First-principles data

Mo (space group Im-3m), ordered alloy with V substituting for 1 of 16 Mo atoms, uncharged Mo15V ordered cell, symmetry Pm-3m
functional: RPBE
average lattice parameter a referred to the host unit cell: 3.166 Å

Ge (space group Fd-3m), ordered alloy with Sn substituting for 1 of 16 Ge atoms, Ge15Sn (F-43m), uncharged cell
functional: r²SCAN
average lattice parameter a referred to the host unit cell: 5.742 Å

Ru (space group P63/mmc), ordered alloy with Pd on 1 of 16 Ru sites, neutral Ru15Pd cell of symmetry P-6m2
functional: GGA-PBEsol
average lattice parameter a referred to the host unit cell: 2.695 Å
c_avg (host-cell basis): 4.259 Å